First-principles data

Task: estimate the optPBE-vdW result for a (11-20)-oriented Fe2Co3Ni2 surface [R3m, no. 160] (6.2 Å film).
Answer: average DOS within approximately ±0.2 eV of the Fermi level 1.148 states/eV per atom, spin polarisation near the Fermi level -75.64 % and maximum local spin moment 2.955 μ_B

Task: estimate the DFT (PBEsol) result for the (10-11) surface of PdNi2Si4 [R-3m] (12.6 Å film).
Answer: average DOS within approximately ±0.2 eV of the Fermi level 0.387 states/eV per atom

Task: estimate the HSE06 hybrid DFT result for a (010)-oriented V9W surface [P21/m, no. 11] (4.2 Å film).
Answer: average DOS within approximately ±0.2 eV of the Fermi level 1.074 states/eV per atom

Q: What does r2SCAN+rVV10 give for Y3NiAl3Ge2 [P-62m, no. 189]?
A: The average DOS within approximately ±0.2 eV of the Fermi level is 0.469 states/eV per atom.

Q: What does DFT (PBEsol) give for the (100) surface of Mg2Pd [I4/mcm] (9.5 Å film)?
A: The average DOS within approximately ±0.2 eV of the Fermi level is 0.398 states/eV per atom.

Q: What does r2SCAN+rVV10 give for ScZr5Ru4 [P4/mmm, no. 123]?
A: The average DOS within approximately ±0.2 eV of the Fermi level is 0.761 states/eV per atom.

Q: What does HSE06 hybrid DFT give for a (110)-oriented Hf2InB2 surface [Cmmm, no. 65] (6.1 Å film)?
A: The average DOS within approximately ±0.2 eV of the Fermi level is 0.344 states/eV per atom.

Q: What does r2SCAN+D3(BJ) give for a two-dimensional (2D) nanosheet of TaNbAgS4 [P3m1, no. 156] (2 layers)?
A: The average DOS within approximately ±0.2 eV of the Fermi level is 0.374 states/eV per atom.

Q: What does SOGGA give for a (110)-oriented MgAg2Cu surface [Fm-3m, no. 225] (6.7 Å film) (remark: doubtful)?
A: The average DOS within approximately ±0.2 eV of the Fermi level is 0.413 states/eV per atom.

Task: estimate the HSE06 hybrid DFT result for a (100)-oriented SrNiGe2 surface [Cmmm, no. 65] (6.2 Å film).
Answer: average DOS within approximately ±0.2 eV of the Fermi level 0.380 states/eV per atom

Task: estimate the r2SCAN meta-GGA result for HfZrW2C4 [C2/m].
Answer: average DOS within approximately ±0.2 eV of the Fermi level 0.276 states/eV per atom

Q: What does r2SCAN meta-GGA give for a (11-20)-oriented Ni2AgAl3 surface [P3m1, no. 156] (6.9 Å film) (remark: doubtful)?
A: The average DOS within approximately ±0.2 eV of the Fermi level is 0.494 states/eV per atom.

Q: What does DFT (PBEsol) give for Au3SnSb2 [I4/mmm, no. 139]?
A: The average DOS within approximately ±0.2 eV of the Fermi level is 0.423 states/eV per atom.

Task: estimate the DFT (PBEsol) result for a (100)-oriented LaNi2BiSb surface [P4/nmm, no. 129] (4.5 Å film).
Answer: average DOS within approximately ±0.2 eV of the Fermi level 0.653 states/eV per atom

Task: estimate the r2SCAN meta-GGA result for Pt3Cu [R-3m, no. 166].
Answer: average DOS within approximately ±0.2 eV of the Fermi level 1.131 states/eV per atom and average band velocity magnitude at EF 4.268 10⁵ m/s

Q: What does DFT-LDA give for a (100)-oriented double perovskite Sr2CoWO6 surface [I4/m, no. 87] (8.3 Å film) (remark: not the ground state)?
A: The average DOS within approximately ±0.2 eV of the Fermi level is 0.465 states/eV per atom, the spin polarisation near the Fermi level is -99.77 % and the maximum local spin moment is 2.523 μ_B.

Task: estimate the DFT (PBEsol) result for a (100)-oriented RhAg2Zn5 surface [I4/mmm, no. 139] (3.9 Å film) (remark: doubtful).
Answer: average DOS within approximately ±0.2 eV of the Fermi level 0.334 states/eV per atom

Task: estimate the DFT-LDA result for Ta3Ni2 [I4/mmm, no. 139].
Answer: average DOS within approximately ±0.2 eV of the Fermi level 0.764 states/eV per atom

Q: What does DFT (PBEsol) give for a (100)-oriented Zn4Ga5Al2 surface [C2/m, no. 12] (10.4 Å film)?
A: The average DOS within approximately ±0.2 eV of the Fermi level is 0.347 states/eV per atom.

Task: estimate the r2SCAN meta-GGA result for ordered In0.75Ga0.25P0.5Sb0.5 [R3m, no. 160].
Answer: average DOS within approximately ±0.2 eV of the Fermi level 0.023 states/eV per atom

Q: What does r2SCAN+D3(BJ)-ATM give for a (10-10)-oriented MoVC2 surface [P-3m1, no. 164] (7.4 Å film)?
A: The average DOS within approximately ±0.2 eV of the Fermi level is 0.664 states/eV per atom.

Q: What does r2SCAN meta-GGA give for the (100) surface of Mg5Sb [Cmmm] (8.9 Å film) (remark: doubtful: the k-mesh, or the interpolation on it, may be too coarse)?
A: The average DOS within approximately ±0.2 eV of the Fermi level is 0.393 states/eV per atom.

Task: estimate the r2SCAN meta-GGA result for YPt2Al [R-3m, no. 166].
Answer: average DOS within approximately ±0.2 eV of the Fermi level 0.459 states/eV per atom and average band velocity magnitude at EF 6.671 10⁵ m/s

Task: estimate the DFT-LDA result for a (100)-oriented Pt2Pd2Ni5 surface [C2/m, no. 12] (10.4 Å film).
Answer: average DOS within approximately ±0.2 eV of the Fermi level 1.849 states/eV per atom, spin polarisation near the Fermi level -59.91 % and maximum local spin moment 0.780 μ_B

Q: What does vdW-DF-cx give for a (11-20)-oriented ScMoO2 surface [R-3m, no. 166] (4.5 Å film) (remark: doubtful: a missing or small moment may come from starting with too little spin, or none)?
A: The average DOS within approximately ±0.2 eV of the Fermi level is 0.565 states/eV per atom.

Task: estimate the r2SCAN meta-GGA result for a (100)-oriented Sc4FeCo3 surface [I4/mmm, no. 139] (8.7 Å film).
Answer: average DOS within approximately ±0.2 eV of the Fermi level 0.658 states/eV per atom and maximum local spin moment 2.635 μ_B

Task: estimate the DFT-LDA result for RhNi3 [Pm-3m, no. 221].
Answer: average DOS within approximately ±0.2 eV of the Fermi level 1.932 states/eV per atom, average band velocity magnitude at EF 2.214 10⁵ m/s, spin polarisation near the Fermi level -29.38 % and maximum local spin moment 0.534 μ_B

Task: estimate the HSE03 result for the (100) surface of CaRuCuSi2 [I-4m2] (6.0 Å film).
Answer: average DOS within approximately ±0.2 eV of the Fermi level 0.399 states/eV per atom

Q: What does r2SCAN meta-GGA give for the (10-11) surface of TiAg2 [P6/mmm] (8.9 Å film)?
A: The average DOS within approximately ±0.2 eV of the Fermi level is 1.044 states/eV per atom.

Q: What does HSE06 hybrid DFT give for a (100) film of PdAg3 (about 12 Å thick ({0001} on the underlying hexagonal axes))?
A: The average DOS within approximately ±0.2 eV of the Fermi level is 0.202 states/eV per atom.

Q: What does HSE06 hybrid DFT give for the (100) surface of SrIr2Si2 [P4/nmm] (8.3 Å film)?
A: The average DOS within approximately ±0.2 eV of the Fermi level is 0.447 states/eV per atom.

Task: estimate the HSE12 result for MoRh4 [I4/m].
Answer: average DOS within approximately ±0.2 eV of the Fermi level 0.746 states/eV per atom